DFT results

r²SCAN predicts that Ti3WC4 [I4/mmm] has a crystallographic density D$_{x}$ of 7.71 g/cc, a cohesive energy of 7.35 eV/atom and an electronic DOS g(E$_{F}$) of 0.271 per eV per atom.